- FeZrAs (Pnma): DFT (r2SCAN) Néel point 553 K, velocity of the slowest spin waves 17 km/s
- germanium-arsenic-tellurium glass (5 at.% Ge, 21 at.% As and 74 at.% Te): r2SCAN with HSE06's shift (remark: a learned potential made the glass; this method failed a lab check: Tauc gap, between like materials) calculated E_Tauc 0.696 eV
- amorphous Ti0.9Zr0.1O2 on Si: DFT (r2SCAN) (remark: a learned potential made the glass; this method failed its lab check) ρ (insulator) 3.494 g/cm^3, insulator's high-frequency relative permittivity ε∞ 4.691
- RuAsP (Pmn21), V_{As} defect: DD-RSH-CAM E(-/0) - E_VBM 0.41 eV, E_CBM - E(-/0) 0.36 eV